| crystal | system | functional | remark | result |
|---|---|---|---|---|
| amorphous Ga-Zn-O with Ga:Zn = 5:1 | O atom (bonded to 3 Ga; 3.07 Å from the defect) at an O vacancy (charge 0; the missing O was bonded to 3 Ga; nearest metals Ga at 1.5 Å, Ga at 1.6 Å, Ga at 2.2 Å, Ga at 3.1 Å and Zn at 3.5 Å) | LAK on r2SCAN geometries | such values missed their lab check; a learned potential made the glass | ¹⁷O NMR quadrupolar coupling parameter C_Q 4.45 MHz |
| amorphous In-Ga oxide (In:Ga = 2:1) | O atom (bonded to 1 In and 2 Ga at 1.83 to 2.17 Å), defect-free, quenched sample 8 | LAK on r2SCAN geometries | such values missed their lab check; a learned potential made the glass | ¹⁷O NMR quadrupolar coupling parameter C_Q 5.92 MHz |
| amorphous In-Zn-O with In:Zn = 1:5 | O atom (bonded to 4 Zn; 2.54 Å from the defect) at an O vacancy (charge +2; the missing O was bonded to 2 In and 2 Zn; nearest metals Zn at 2.0 Å, In at 2.4 Å, Zn at 2.6 Å, In at 2.9 Å and Zn at 3.3 Å) | r2SCAN meta-GGA | such values missed their lab check; a learned potential made the glass | ¹⁷O NMR quadrupolar coupling parameter C_Q 2.17 MHz; EFG asymmetry parameter η 0.42 |
| amorphous In-Ga-O with In:Ga = 1:2 | O atom (bonded to 2 In and 1 Ga; 3.89 Å from the defect) at an O vacancy (charge 0; the missing O was bonded to 3 Ga; nearest metals Ga at 1.5 Å, In at 2.2 Å, Ga at 2.8 Å, Ga at 2.9 Å and Ga at 3.4 Å) | HSE06 on r2SCAN geometries | such values missed their lab check; a learned potential made the glass | ¹⁷O NMR quadrupolar coupling parameter C_Q 6.17 MHz |
| amorphous phase of In-Ga-Zn-O with 1:1:2 cation stoichiometry | O atom (bonded to 1 In, 1 Ga and 1 Zn; 2.95 Å from the defect) at an O vacancy (charge +2; the missing O was bonded to 2 In, 1 Ga and 1 Zn; nearest metals In at 2.3 Å, Zn at 2.5 Å, Ga at 2.8 Å, In at 2.8 Å and Ga at 3.0 Å) | LAK on r2SCAN geometries | such values missed their lab check; a learned potential made the glass | ¹⁷O NMR quadrupolar coupling parameter C_Q 4.17 MHz |
| amorphous phase of In-Ga-Zn-O with 2:1:3 cation stoichiometry | O atom (bonded to 1 In and 4 Zn; 2.81 Å from the defect) at interstitial H (charge -1; as a hydroxyl; nearest metals Zn at 2.3 Å, Zn at 2.4 Å, Zn at 2.5 Å, Zn at 2.6 Å and In at 2.8 Å) | r2SCAN meta-GGA | such values missed their lab check; a learned potential made the glass; metals trap two of the electrons, and in HSE06 such forms are almost never as stable as charge +1; includes a lasting rearrangement of the glass | ¹⁷O NMR quadrupolar coupling parameter C_Q 3.12 MHz; EFG asymmetry parameter η 0.31 |
| amorphous phase of In-Ga-Zn-O with 1:4:1 cation stoichiometry | O atom (bonded to 1 In and 2 Ga; 3.22 Å from the defect) at an O vacancy (charge +2; the missing O was bonded to 3 In and 1 Ga; nearest metals In at 2.4 Å, In at 2.5 Å, In at 2.5 Å, Ga at 2.5 Å and Ga at 3.2 Å) | HSE06 on r2SCAN geometries | such values missed their lab check; a learned potential made the glass; includes a lasting rearrangement of the glass | ¹⁷O NMR quadrupolar coupling parameter C_Q 6.70 MHz |
| amorphous In₂O₃ (a-In₂O₃) | O atom (bonded to 4 In; 3.93 Å from the defect) at interstitial H (charge -1; as H on metal; nearest metals In at 1.9 Å, In at 2.0 Å, In at 2.8 Å, In at 3.0 Å and In at 3.3 Å) | HSE06 on r2SCAN geometries | such values missed their lab check; a learned potential made the glass; usually not the lowest form at this charge | ¹⁷O NMR quadrupolar coupling parameter C_Q -1.98 MHz |
| amorphous Ga-Zn-O with Ga:Zn = 1:5 | O atom (bonded to 4 Zn; 3.97 Å from the defect) at interstitial H (charge -1; as a hydroxyl; nearest metals Zn at 2.5 Å, Zn at 2.5 Å, Zn at 2.6 Å, Zn at 2.6 Å and Zn at 2.9 Å) | r2SCAN meta-GGA | such values missed their lab check; a learned potential made the glass; it may ionize in a larger cell; metals trap two of the electrons, and in HSE06 such forms are almost never as stable as charge +1; includes a lasting rearrangement of the glass | ¹⁷O NMR quadrupolar coupling parameter C_Q 4.50 MHz; EFG asymmetry parameter η 0.30 |
| amorphous In-Ga-Zn oxide (In:Ga:Zn = 3:1:1) | O atom (bonded to 3 In and 1 Ga; to 2 In and 1 Ga without the defect; 2.64 Å from the defect) at interstitial H (charge -1; as H on metal; nearest metals In at 1.9 Å, In at 2.0 Å, Zn at 2.7 Å, Ga at 2.9 Å and In at 3.4 Å) | HSE06 on r2SCAN geometries | such values missed their lab check; a learned potential made the glass; usually not the lowest form at this charge | ¹⁷O NMR quadrupolar coupling parameter C_Q -3.40 MHz |
| amorphous In-Ga-Zn oxide (In:Ga:Zn = 4:1:1) | O atom (bonded to 1 In and 2 Ga; 2.62 Å from the defect) at an O vacancy with one H 3.7 Å away (charge -1; as H on metal; the missing O was bonded to 4 In; the metals nearest to the vacant site are Ga at 1.7 Å, In at 1.7 Å, In at 1.8 Å, In at 3.2 Å and Zn at 3.6 Å) | r2SCAN meta-GGA | such values missed their lab check; a learned potential made the glass; it may ionize in a larger cell; metals trap two of the electrons, and in HSE06 such forms are almost never as stable as charge +1 | ¹⁷O NMR quadrupolar coupling parameter C_Q 5.35 MHz; EFG asymmetry parameter η 0.51 |
| amorphous Ga-Zn-O with Ga:Zn = 1:1 | O atom (bonded to 1 Ga and 2 Zn; to 2 Ga and 1 Zn without the defect; 3.07 Å from the defect) at an O vacancy (charge 0; the missing O was bonded to 2 Ga and 1 Zn; nearest metals Ga at 1.5 Å, Ga at 1.7 Å, Ga at 3.5 Å, Ga at 3.6 Å and Zn at 3.6 Å) | HSE06 on r2SCAN geometries | such values missed their lab check; a learned potential made the glass; includes a lasting rearrangement of the glass | ¹⁷O NMR quadrupolar coupling parameter C_Q -3.66 MHz |
| amorphous In-Ga-Zn oxide (In:Ga:Zn = 10:1:1) | O atom (bonded to 4 In at 2.14 to 2.32 Å), defect-free, quenched sample 6 | LAK on r2SCAN geometries | such values missed their lab check; a learned potential made the glass | ¹⁷O NMR quadrupolar coupling parameter C_Q -2.53 MHz |
| amorphous In-Zn-O with In:Zn = 1:2 | O atom (bonded to 3 In and 1 Zn; 3.70 Å from the defect) at interstitial H (charge +1; as a hydroxyl; nearest metals Zn at 2.4 Å, Zn at 2.5 Å, Zn at 2.6 Å, Zn at 2.7 Å and In at 2.7 Å) | HSE06 on r2SCAN geometries | such values missed their lab check; a learned potential made the glass | ¹⁷O NMR quadrupolar coupling parameter C_Q -0.69 MHz |
| amorphous In-Ga-Zn oxide (In:Ga:Zn = 1:3:6) | O atom (bonded to 2 In and 2 Zn at 1.95 to 2.27 Å), defect-free, quenched sample 6 | r2SCAN with semicore states | such values missed their lab check; a learned potential made the glass | ¹⁷O NMR quadrupolar coupling parameter C_Q -2.51 MHz |
| amorphous In-Ga-Zn oxide (In:Ga:Zn = 5:1:6) | O atom (bonded to 2 In and 2 Zn; 2.85 Å from the defect) at interstitial H (charge -1; as H on metal; nearest metals In at 1.8 Å, Ga at 2.2 Å, Zn at 2.6 Å, Zn at 2.7 Å and Ga at 2.9 Å) | HSE06 on r2SCAN geometries | such values missed their lab check; a learned potential made the glass; usually not the lowest form at this charge | ¹⁷O NMR quadrupolar coupling parameter C_Q -3.05 MHz |
| amorphous In-Zn-O with In:Zn = 1:3 | O atom (bonded to 1 In and 3 Zn at 1.98 to 2.06 Å), quenched, defect-free, sample ID 7 | r2SCAN with semicore states | such values missed their lab check; a learned potential made the glass; the sign means little, as η is near 1 | ¹⁷O NMR quadrupolar coupling parameter C_Q 1.32 MHz |
| amorphous Ga-Zn-O with Ga:Zn = 1:2 | O atom (bonded to 1 Ga and 3 Zn; 3.61 Å from the defect) at interstitial H (charge +1; as a hydroxyl; nearest metals Zn at 2.3 Å, Zn at 2.4 Å, Ga at 2.5 Å, Zn at 2.5 Å and Zn at 2.5 Å) | HSE06 on r2SCAN geometries | such values missed their lab check; a learned potential made the glass; the sign means little, as η is near 1 | ¹⁷O NMR quadrupolar coupling parameter C_Q -3.70 MHz |
| amorphous In-Ga-O with In:Ga = 1:5 | O atom (bonded to 4 Ga; 3.62 Å from the defect) at interstitial H (charge +1; as a hydroxyl; nearest metals Ga at 2.3 Å, Ga at 2.5 Å, Ga at 2.6 Å, Ga at 2.7 Å and Ga at 2.9 Å) | LAK on r2SCAN geometries | such values missed their lab check; a learned potential made the glass | ¹⁷O NMR quadrupolar coupling parameter C_Q -2.49 MHz |
| amorphous phase of In-Ga-Zn-O with 1:2:1 cation stoichiometry | O atom (bonded to 1 In and 2 Ga at 1.92 to 2.07 Å), quenched, defect-free, sample ID 8 | LAK on r2SCAN geometries | such values missed their lab check; a learned potential made the glass | ¹⁷O NMR quadrupolar coupling parameter C_Q 5.00 MHz |
| amorphous In-Ga-Zn oxide (In:Ga:Zn = 1:1:4) | O atom (bonded to 1 Ga and 2 Zn; 3.42 Å from the defect) at an O vacancy (charge +2; the missing O was bonded to 1 In, 1 Ga and 2 Zn; nearest metals Zn at 2.1 Å, Zn at 2.3 Å, Ga at 2.3 Å, In at 2.6 Å and Ga at 2.9 Å) | r2SCAN meta-GGA | such values missed their lab check; a learned potential made the glass | ¹⁷O NMR quadrupolar coupling parameter C_Q 4.71 MHz; EFG asymmetry parameter η 0.38 |
| amorphous InGaZnO₄ (a-InGaZnO₄) | O atom (bonded to 1 In, 1 Ga and 2 Zn; 2.88 Å from the defect) at an O vacancy holding one H (charge -1; as H on metal; the missing O was bonded to 1 In, 2 Ga and 1 Zn; nearest metals Zn at 1.9 Å, Ga at 1.9 Å, In at 2.5 Å, Ga at 2.9 Å and Ga at 3.1 Å) | r2SCAN meta-GGA | such values missed their lab check; a learned potential made the glass; it may ionize in a larger cell; metals trap two of the electrons, and in HSE06 such forms are almost never as stable as charge +1; includes a lasting rearrangement of the glass | ¹⁷O NMR quadrupolar coupling parameter C_Q 2.38 MHz; EFG asymmetry parameter η 0.39 |
| amorphous phase of In-Ga-Zn-O with 2:1:2 cation stoichiometry | O atom (bonded to 1 In, 1 Ga and 2 Zn; 3.32 Å from the defect) at an O vacancy holding one H (charge -1; as H on metal; the missing O was bonded to 2 In and 2 Zn; nearest metals In at 2.0 Å, Zn at 2.0 Å, In at 2.1 Å, Zn at 2.3 Å and Ga at 3.4 Å) | HSE06 on r2SCAN geometries | such values missed their lab check; a learned potential made the glass; it may ionize in a larger cell; metals trap two of the electrons, and in HSE06 such forms are almost never as stable as charge +1 | ¹⁷O NMR quadrupolar coupling parameter C_Q 2.50 MHz |
| amorphous In-Zn-O with In:Zn = 5:1 | O atom (bonded to 2 In and 1 Zn; 3.68 Å from the defect) at two interstitial H from a split H2 (charge 0; as one H on metal and a hydroxyl; the metals nearest to either H are In at 1.8 Å, Zn at 2.3 Å, In at 2.6 Å, In at 2.8 Å and In at 3.2 Å) | LAK on r2SCAN geometries | such values missed their lab check; a learned potential made the glass | ¹⁷O NMR quadrupolar coupling parameter C_Q 2.38 MHz |